Task: estimate the r2SCAN+rVV10 result for the reaction O-H* + SiHCl3 → O-SiHCl2* + HCl on a-SiO2 in the dried state (surface concentration of free OH: 1.4/nm²) with Si sites that are strained and exposed (A = 1.45 nm² per cell) (remark: this method missed its lab check on barriers; a higher saddle may lie on the way; one patch of a glass that a learned potential made; the slab has a lower form).
Answer: activation barrier (from the adsorbed state) 0.89 eV and transition-state energy (relative to the separated reactants) 0.32 eV

Task: estimate the HSE06-D3(BJ)//r2SCAN+rVV10 with a CCSD(T) cluster correction result for the etch step (*O)2(*SiH)SiH + HCl(g) → (*O)(*SiH)SiHCl + *OH (HCl breaking the Si-O back bond; O inserted in two of its back bonds) on Si(100)-2×1 with the dangling bond of every dimer atom saturated by one H (simulation cell of 1.18 nm²) (remark: r2SCAN+rVV10 missed its lab check on barriers).
Answer: activation barrier (from the adsorbed state) 0.80 eV, transition-state energy (relative to the separated reactants) 0.53 eV, reverse barrier 0.53 eV and overall barrier (largest rise from any state to a later one) 0.80 eV